First-principles data

ωB97M-V/SMD//B3LYP-D4 predicts that the first intermediate in the aqueous cleavage of the Ge-N bond of GeF3-NH2 (a cluster model of the oxidised surface of a nitride of Ge) by HF2⁻ (3 further explicit waters, etchant at 1 mol/L, associative path; at this point: adduct) has a Ge-N Wiberg bond order (bond to the leaving group) of 0.84, an IAO atomic charge at the Ge centre of 1.83 e, a partial charge on the leaving nitrogen from intrinsic atomic orbital analysis of -0.96 e and a Wiberg bond order (WBO) of the new germanium–oxygen bond of 0.56.

ωB97M-V/SMD//B3LYP-D4 predicts that the third transition state in the aqueous cleavage of the Ge-N bond of GeF3-NH2 (a cluster model of the oxidised surface of a nitride of Ge) by HF (3 further explicit waters, etchant at 1 mol/L, associative path; at this point: Ge-O forms) has a Ge-N Wiberg bond order (bond to the leaving group) of 0.60, an IAO atomic charge at the Ge centre of 1.91 e, a partial charge on the leaving nitrogen from intrinsic atomic orbital analysis of -0.75 e and a Wiberg bond order of the Ge–O bond being formed of 0.04.